We ran PBEsol on V substituting for Mg in MgHg2STe2 in P3m1 (1 in 4) (remark: doubtful: the moment doesn't fit the electron count, so bands are partly filled on this k-mesh) and found that its total magnetic moment per cell is 2.112 μ_B and its largest local spin magnetic moment μ_spin is 1.907 μ_B.
We ran PBEsol on aluminum substituting for nickel (site 3 of 3) in Ni3O6Te in R3 (1 in every 12 substituted) (remark: doubtful: the moment doesn't fit the electron count, so bands are partly filled on this k-mesh) and found that its total magnetic moment per cell is 5.464 μ_B and its largest local spin magnetic moment μ_spin is 1.425 μ_B.
When palladium substituting for copper in Ba2ClCuO2 in R-3m (1 in every 4 substituted) is calculated with PBEsol, the total magnetic moment per cell is 1 μ_B and the largest local spin magnetic moment μ_spin is 0.487 μ_B.
We ran PBE+D3(BJ) on As substituting for S (next to 3 W) in WMoS4 in P-6m2 (under -3% of biaxial strain in the (0001) plane, 6.25% As) (remark: doubtful) and found that its total magnetic moment per cell is 0.250 μ_B and its largest local spin magnetic moment μ_spin is 0.030 μ_B.
When a neutral N interstitial in Ge3Si3N8 in R3 (28-atom cell) is calculated with PBEsol, the total magnetic moment per cell is 1 μ_B and the largest local spin magnetic moment μ_spin is 0.290 μ_B.
We ran PBEsol on a neutral phosphorus monovacancy (site 2 of 5) in Al6AsP5 in P3m1 (periodic cell with 48 atoms) (remark: doubtful: the moment doesn't fit the electron count, so bands are partly filled on this k-mesh) and found that its total magnetic moment per cell is 0.778 μ_B and its largest local spin magnetic moment μ_spin is 0.042 μ_B.
We ran r²SCAN on sulfur substituting for nitrogen (site 2 of 7) in Al2N7Sc2Y3 in R3m (1 in every 21 substituted) (remark: doubtful) and found that its total magnetic moment per cell is 0.021 μ_B and its largest local spin magnetic moment μ_spin is 0.002 μ_B.
When N substituting for O (site 3 of 5) in Sc2GeSiO7 in Cm (14.3% N) is calculated with LDA, the total magnetic moment per cell is 1 μ_B and the largest local spin magnetic moment μ_spin is 0.673 μ_B.